Simulation summary

Within r2SCAN+rVV10, the reaction Si-CH3 + HCl → Si-Cl + CH4 of one molecule with one Si-CH3 bond in hydrogenated a-SiCN containing 39 atom % H (Si36N22C28H54 supercell) (at one 1.87 Å bond picked as typical, with the attacked Si bonded to 4 C, and the leaving C to 3 H and 1 Si at angles of 111°, 111° and 112° to the bond, in the product) (remark: the glass is a bond-switching model) is found to have a distance between the attacked Si and the Cl of the molecule of 2.10 Å.